Computed values

Within PET-OMat-S (machine-learned potential), intermetallic Ni5In2Sn (Cmmm) is found to have an energy of mixing from Ni5In3 and Ni5Sn3 in the Cmmm structure of -6.616 meV/atom.
Within PET-OMat-S (machine-learned potential), intermetallic Ni10InSn5 (Immm) (remark: doubtful: the cell and its end members may not have kept one structure) is found to have an energy of mixing from Ni5In3 and Ni5Sn3 in the Cmmm structure of -0.199 meV/atom.